InSc$_{3}$, (111)-oriented film, about 8 Å thick, with Cd for the outermost In
functional: DFT (PBEsol)
work function Φ: 3.82 eV

(0001)-oriented CrSi2-type Ge$_{2}$Ta surface, 4.5 Å film
functional: DFT (PBEsol)
work function Φ: 4.38 eV

(110)-oriented MnPtSb surface (F$\bar{4}$3m), 6.6 Å film
functional: DFT (PBE)
work function Φ: 4.53 eV

(11$\bar{2}$0)-oriented Al$_{4}$C$_{2}$Si surface (R$\bar{3}$m), 5.3 Å film
functional: r2SCAN meta-GGA
work function Φ: 4.24 eV